Mg4InSn5 (space group P4/mmm) | DFT (r2SCAN) | In 5s projected DOS at the Fermi level (states/eV per In atom): 0.19 | In 5p projected DOS at the Fermi level (states/eV per In atom): 0.25 | Sn 5s projected DOS at the Fermi level (states/eV per Sn atom): 0.071 | Sn 5p projected DOS at the Fermi level (states/eV per Sn atom): 0.52
La$_2$RhAu$_3$ (space group Pmm2, no. 25) | DFT (r2SCAN) | La 5d projected DOS at the Fermi level (states/eV per La atom): 0.75 | La 4f projected DOS at the Fermi level (states/eV per La atom): 0.077 | Rh 4d projected DOS at the Fermi level (states/eV per Rh atom): 0.45 | Au 5d projected DOS at the Fermi level (states/eV per Au atom): 0.073